First-principles data

formula, system, method, pre-kick mean Ga-O bond length to the surface [angstrom], Cl–Ga bond length to the surface before the recoil [angstrom], pre-kick Ga-Cl bond length in the group [angstrom], summed Bader atomic charges of the moiety before the momentum kick [e], initial Bader charge of the Ga recoil atom [e], average QTAIM charge of the Ga atoms directly bonded to it before the impulse [e]
"rearranged form of bare β-Ga2O3(010), then modified (O replaced by 2 Cl: 0.7 per nm²)", "recoil ejection of GaCl from the surface, whole-group outward normal kick of GaCl (shared ligands counted), surface bonds 3 Ga-O + 1 Cl-Ga, Ga depth 0.93 Å below the highest atom, 1.37 nm² cell at 0 K", r²SCAN, 1.85, 2.49, 2.26, 1.22, 1.78, 1.90